crystal & system & method & remark & initial-state contribution to the O 1s binding energy shift from the average over O atoms in the defect-free film [eV] & change in the atom's initial-state O 1s binding energy on introducing the defect [eV] \\
\hline
reduced-density amorphous InGaZnO$_4$ (ρ = 5.53 g cm⁻³) & O atom (bonded to 1 In and 2 Zn; 2.68 Å from the defect) at interstitial H (charge +1; as a hydroxyl; nearest metals Zn at 2.4 Å, Zn at 2.4 Å, Zn at 2.4 Å, Ga at 2.4 Å and In at 2.7 Å) & DFT-r2SCAN & not checked against measurements; a learned potential made the glass; without the cell's charged background, about 0.2 eV higher per unit of positive charge; with the core hole its sign may differ & -0.44 & 0.27 \\